DFT results

Compound, Symmetry, Case, Theory, Result
Li3TaO4 (lithium orthotantalate), I-43m, -, PBEsol, bulk modulus 102 GPa
InNbO4 (indium niobate), P2/c, -1.6% uniaxial strain along [100], r2SCAN-L, theoretical direct band gap 3.514 eV
IrRu4Ag, P3m1, -, HSE06, volume 14.0 A^3/atom
Hf2Pd2GaBi, P-4m2, -, vdW-DF3-opt1, volume 20.5 A^3/atom